Compound; Space group; Case; Method; Remark; Result
beta-Ga2O3; C2/m; Hf on Ga's site next to Li on Ga's site, charge 0, spin 1/2, on the Ga site with 6 O at a mean 2.00 Å and the Ga site with 6 O at a mean 2.00 Å, about C1 symmetry, nucleus: Ga with 4 O at 1.81 to 1.90 Å, 1.9 Å from the atom with the most spin; DD-PBE0 on HSE06 geometries; -; "⁶⁹Ga quadrupolar coupling constant C_Q 24.2 MHz; Voronoi atomic spin population ρ -0.005 electrons"
wurtzite gallium nitride; P6_3mc, hexagonal; manganese-aluminum pair (Mn_Ga–Al_Ga), charge 0, spin 2, about Cs symmetry, nucleus: Ga with 4 N at 1.95 Å, 3.18 Å from the atom with the most spin, mean of 2 alike; PBEsol on HSE06 geometries; the sign means little, as η is near 1; ⁶⁹Ga quadrupolar coupling constant C_Q -2.21 MHz